crystal & space group & system & method & ∫(ρ↑ − ρ↓) dV over the atom's Voronoi cell [electrons] & N$_{s}$↑ − N$_{s}$↓ in the atom's PAW sphere [electrons] & integrated p spin density inside the atomic PAW sphere [electrons] & N$_{d}$↑ − N$_{d}$↓ in the atom's PAW sphere [electrons] \\
\hline
beta-Si3N4 & P63/m & Mg on Si's site next to P on Si's site, charge +1, spin 1, about C1 symmetry, nucleus: Si with 4 N at 1.71 to 1.74 Å, 4.57 Å from the atom with the most spin & hybrid DFT (HSE06) & -0.002 & -0.003 & -0.009 & 0.005 \\